Calculated properties

| compound | symmetry | case | lab value | functional | energy of formation [eV/atom] |
|---|---|---|---|---|---|
| As2Te2Se | R-3m | - | - | rev-vdW-DF2 | -0.06 |
| MgZn3Sb4 | Pc | - | - | r²SCAN+rVV10 | -0.12 |
| RbSbF4 | Ama2 | - | - | DFT-r2SCAN | -2.74 |
| KTe2O6 | #12 | - | - | DFT-r2SCAN | -1.29 |
| K4NbO4 | #114 | - | - | DFT-r2SCAN | -1.99 |
| SrPbS2 | #123 | - | - | r²SCAN+rVV10 | -1.59 |
| Ga3AsP3H3 | #36 | ISPIN = 1 | - | HSEsol | -0.25 |
| ZnAlNOF6 | #12 | - | - | r²SCAN+rVV10 | -2.50 |
| Sc6HfTa2C6N3 | #162 | - | - | DFT-r2SCAN | -1.25 |
| AgSi2AsP2 | #9 | - | - | DFT-r2SCAN | -0.09 |
| K3Bi3Ti4V2O18 | #3 | - | - | DFT-r2SCAN | -2.54 |
| MgTe | #166 | - | MgTe (wurtzite (B4), P63mc): formation enthalpy -208 kJ/mol (298 K) | r²SCAN+rVV10 | -1.00 |